First-principles data

Within ωB97M-V/SMD//B3LYP-D4, the third transition state in the aqueous cleavage of the Si-N bond of Si(NH2)(OH)2-NH2 (a cluster model of silicon nitride) by two HF (3 further explicit waters, etchant at 1 mol/L, its parts already together, associative path; at this point: Si-F forms) is found to have a Wiberg bond index of the Si–N bond to the leaving group of 0.47, an IAO-derived charge of the silicon center of 1.89 e, an IAO charge on the leaving N of -0.76 e and a Wiberg bond order of the Si–F bond being formed of 0.13.
Within DD-PBE0 on HSE06 geometries, B on Al's site next to Ca on Al's site in wurtzite AlN (P63mc) (charge 0, spin 1/2, about Cs symmetry, nucleus: Al with 4 N at 1.87 to 1.92 Å, 1.92 Å from the atom with the most spin) is found to have a ²⁷Al CQ of 5.26 MHz and a spin density integrated over the atom's Voronoi cell of 0.002 electrons.
Ru on Ti's site in tetragonal SrTiO3 (I4/mcm) (charge -1, spin 1/2, about C4h symmetry, nucleus: Ti with 6 O at 1.90 to 1.99 Å, 3.88 Å from the atom with the most spin, mean of 4 alike) was studied in hybrid DFT (HSE06) (remark: not checked against measurements; some of the distortion may be the host's own; the sign means little, as η is near 1), where its ⁴⁷Ti quadrupolar coupling constant equals 5.56 MHz and its EFG asymmetry (Vxx − Vyy)/Vzz equals 0.91.
Within LAK with a full core hole on r2SCAN geometries, an O atom (of a hydroxyl; neighbours In at 2.08 Å (which has 6 O), In at 2.13 Å (6 O), Zn at 2.15 Å (5 O); H at 1.005 Å; 1.01 Å from the defect) at interstitial H (charge +1; as a hydroxyl; nearest metals In at 2.5 Å, Ga at 2.5 Å, In at 2.6 Å, In at 2.7 Å and Zn at 2.8 Å) in amorphous oxide with a metal composition of In:Ga:Zn = 3:1:2 (spectrum broadened by 1 eV, photon energies calibrated using the experimental ZnO peak) (remark: such values missed their lab check; a learned potential made the glass) is found to have an O K-edge absorption onset at a cross section of 0.25 Mb of 533.30 eV, a centroid energy of the O K-edge absorption spectrum between 528 and 548 eV of 539.79 eV, an energy of the 1st of 3 peaks in the oxygen K-edge X-ray absorption spectrum of 534.3 eV, an O K-edge NEXAFS peak energy (2nd peak out of 3) of 539.8 eV and an O K-edge absorption peak energy (3rd of 3 peaks) of 542.2 eV.
Within PBEsol on r2SCAN+rVV10 geometries, free-standing SnO2 in the rutile structure (P42/mnm, (110) slab, thickness = 6 cation layers) (2x1 cell, bare film, Ti-doped at 1 Sn sites, cell area 43 Å², dopants in the 2nd cation layer) (remark: not checked against measurements) is found to have a solution energy (taking up rutile TiO2 and giving off rutile SnO2) of 0.226 eV per Ti and a doping-induced change in the vacuum level difference (dopant-side surface minus opposite surface) of 0.15 eV.
the gas-phase dissociation MnCp(CO)2(N2)⁻ (in loosely held pieces) → MnCp(CO)2⁻ + N2 was studied in ωB97M-V//ωB97X-D3(BJ) (remark: not checked against measurements; the double hybrid and the other functionals disagree), where its D(0 K) equals 0.07 eV.
the reaction SiH(CH3)3* → Si(CH3)3* + H* on Mo(110) precovered with 2.3 (Cp) per nm² (1.75 nm² cell) was studied in rev-vdW-DF2 (remark: this method missed its lab check on clean surfaces' barriers; any barrier to entering the layer is left out), where its Ea,app (from the gas-phase reactant) equals -0.61 eV.
A Ga atom (bonded to 4 O; 2.44 Å from the defect) at an O vacancy with one H 2.2 Å away (charge -1; as H on metal; the missing O was bonded to 2 In and 2 Ga; the metals nearest to the vacant site are In at 1.5 Å, Zn at 1.7 Å, In at 2.3 Å, Ga at 2.8 Å and Ga at 3.7 Å) in amorphous oxide with a metal composition of In:Ga:Zn = 4:2:3 was studied in HSE06 on r2SCAN geometries (remark: such values missed their lab check; a learned potential made the glass; metals trap two of the electrons, and in HSE06 such forms are almost never as stable as charge +1), where its ⁷¹Ga quadrupolar coupling constant C_Q equals 20.4 MHz.
Within HISS, the near-interfacial N_Si defect with H incorporated in Si4O5N2-on-Si(001) (at a depth of 2.1 Å in the Si from interface 1) (remark: one site in one model; one charge is only metastable; the passivant doesn't stay bonded at the defect; the defect moves or rebonds away from this site; includes a wider rearrangement of the stack; its rebonding leaves an atom further out short of a bond; its depth differs with its charge; the same calculation in HSE06 missed its lab check) is found to have a 0/-1 trap level above the silicon valence band edge of 2.99 eV.
the reaction Al(N(CH3)2)2(CH3)* → Al(N(CH3)2)(CH3)* + N(CH3)2* on Al-terminated D023-ZrAl3(110) was studied in harmonic transition-state theory on optB88-vdW//rev-vdW-DF2 (remark: the same calculation in rev-vdW-DF2 missed its lab check on barriers), where its base-10 logarithm of the forward reaction rate constant in s⁻¹ at 200 °C equals 6.9, its base-10 logarithm of the forward reaction rate constant in s⁻¹ at 300 °C equals 8.1, its base-10 logarithm of the forward reaction rate constant in s⁻¹ at 400 °C equals 8.9, its log10 of the reverse reaction rate per site in s⁻¹ at unit coverages and 300 °C equals 3.9 and its log10 γ at 300 °C, γ = reaction probability per gas-surface collision equals 0.0.
Within hybrid DFT (HSE06), the point defect Co_Hf in hafnon (hafnium silicate) (charge +1, spin 3, about C1 symmetry, nucleus: Co with 5 O at 1.93 to 2.13 Å, part of the defect and with the most spin) (remark: not checked against measurements; a lower, rearranged state exists; the ground state is unsure) is found to have a ⁵⁹Co NQCC of 201 MHz and an EFG asymmetry (Vxx − Vyy)/Vzz of 0.55.
An In atom (bonded to 6 O; 2.56 Å from the defect) at interstitial H (charge +1; as a hydroxyl; nearest metals In at 2.4 Å, Zn at 2.6 Å, In at 2.6 Å, In at 2.9 Å and Ga at 3.0 Å) in amorphous oxide with a metal composition of In:Ga:Zn = 3:1:1 was studied in HSE06 on r2SCAN geometries (remark: such values missed their lab check, which had only other elements; a learned potential made the glass), where its ¹¹⁵In C_Q equals 284 MHz.
an As vacancy near the heterointerface of Al0.25Ga0.75As grown pseudomorphically on GaAs(001) (6.4 Å into the GaAs from interface 1, site bonded to 4 Ga) was studied in hybrid DFT (HSE06) (remark: one site in one model; a metastable level; this method missed its lab check), where its (+1/0) charge transition level above the VBM of Al0.25Ga0.75As equals 0.89 eV, its trap level (+1/0) below EC of Al0.25Ga0.75As equals 0.68 eV, its (0/-1) charge transition level above the VBM of GaAs equals 0.60 eV, its trap level (0/-1) below EC of GaAs equals 0.65 eV, its (0/-1) charge transition level above the VBM of Al0.25Ga0.75As equals 0.74 eV and its trap level (0/-1) below EC of Al0.25Ga0.75As equals 0.83 eV.
Within RPBE, Nb self-diffusion in bulk bcc Nb (remark: the same calculation in r2SCAN missed its lab check) is found to have an activation enthalpy of diffusion, including any defect formation enthalpy of 3.07 eV.
The point defect Ce_Ga in gallium aluminum phosphide (Ga3AlP4) (P-43m, cubic) (chemically ordered alloy) was studied in DFT (r2SCAN), where its unpaired electron count at charge +1 equals 0.0, its unpaired electron count at charge 0 equals 1 and its local magnetic moment on the Ce atom in charge state 0, within its PAW sphere equals 0.93 Bohr magnetons.
Within r2SCAN+rVV10, the band of the bend of CH bonded to two C and Hf (mixed with the C-C stretch of CH bonded to two C and Hf; the 2nd highest in wavenumber of 5 such; 2 modes per cell) at the reacting site after the step O-Hf(C5H5)(NMe2)(OH)* + H2O → O-Hf(C5H5)(OH)2* + HNMe2 (earlier: HfCp(NMe2)3 binds at O-H and loses NMe2 as HNMe2, then H2O replaces the grafted group's NMe2 with OH, releasing HNMe2) on hydroxylated (101) face of α-cristobalite SiO2 with 4.9 OH nm⁻² present as single silanols (cell covering 1.6 square nanometres) (remark: not checked against measurements; the product may have lower forms) is found to have an integrated IR absorption intensity per cell, polarised along the surface normal of 3.4 km/mol.
the ZnCl2 + SiH(CH3)3 → ZnHCl + SiCl(CH3)3 ligand-exchange transition state in the gas phase (on the singlet potential energy surface) was studied in ωB97X-D3(BJ), where its r_Si–Cl (forming bond) equals 2.52 angstrom and its Mayer bond order of the incipient Si···Cl bond equals 0.47.
Within DFT (r2SCAN), molybdenum substituting for Al at the Σ11 (113)[1-10] symmetric tilt grain boundary in L1₂ Al3Sc (GB solute coverage = 0.9 atoms nm⁻²) (remark: not checked against measurements) is found to have a segregation energy relative to the equivalent site in bulk Al3Sc (negative if bound), most stable site of -0.15 eV.
Within rev-vdW-DF2, a single bismuth adatom on a bare RuAl(110) surface is found to have an adatom–Ru bond length (shortest) at the most stable site of 2.67 angstrom, an elevation above the unadsorbed surface's outermost atom at the energetically lowest site of 2.20 angstrom, a Bader partial charge at the energetically preferred site of 0.14 e and an absolute Hirshfeld spin moment of the adatom at its most stable site of 0.00 Bohr magnetons.
An F atom (in F5Mo; bonded to Mo; F-Mo 1.84 Å; one of 3 alike) of reacted MoF6 (split into F5Mo (on O and Y) and F (on Y)) on bare (111) surface of cubic bixbyite Y2O3 (0.52 nm⁻² coverage) was studied in PBEsol ΔSCF on r2SCAN+rVV10 geometries (remark: its lab check passed, but had no case like this; other products may be lower; less sure, as electrons probably drifted into a level that the hole pulls down), where its F 1s binding energy (referenced to the vacuum level of the adsorbate-free surface, calibrated to one measured line) equals 690.15 eV.
the reactant complex of the gas-phase ligand exchange Cu(acac)2 + SiH2I2 → Cu(acac)I + SiH2IOC(CH3)(CHC(CH3)(O)) (doublet; acac: acetylacetonate) was studied in PW6B95-D3(BJ)//ωB97X-D3(BJ) (remark: not checked against measurements), where its H(298 K) − ΣH(free reactants, 298 K) equals -29.0 kJ mol⁻¹.
Within r2SCAN on HSE06 geometries, the point defect Au_Ge in rutile germanium dioxide (P42/mnm, tetragonal) (charge 0, spin 1/2, about C2h symmetry, nucleus: O with 3 Ge at 1.88 to 1.90 Å, 4.34 Å from the atom with the most spin, mean of 2 alike) is found to have an e²qQ/h for ¹⁷O of 7.93 MHz and a spin density integrated over the atom's Voronoi cell of 0.005 electrons.
Within r2SCAN on r2SCAN+rVV10 geometries, a Ga atom (in ClGa; bonded to Cl, and to 3 Rh of the surface) of reacted GaCl3 (split into ClGa (on Rh) and 2 × Cl (on Rh)) on bare Rh(111) (coverage 1.01 per nm²) (remark: other products may be lower) is found to have a Bader effective charge of gallium in the ground state of 0.89 e, a Bader charge on core-ionised Ga, counting the hole's positive charge of 0.86 e and a Bader electron gain ΔN of the adsorbate in response to core ionization (overestimates the transferred charge) of 1.01.
Within r2SCAN+rVV10//rev-vdW-DF2, the reaction Mo((CH3)3CN)2(N(CH3)2)2* → Mo(CH3C(CH2)(CH3)N)((CH3)3CN)(N(CH3)2)2* + H* on Si-terminated tetragonal MoSi2(112) precovered with 4.8 H per nm² (1.65 nm² of surface per periodic cell) (remark: the same calculation in rev-vdW-DF2 missed its lab check on clean surfaces' barriers; it binds differently on the clean surface) is found to have a transition-state energy relative to that on the clean surface, both referenced to the gas phase of 0.24 eV.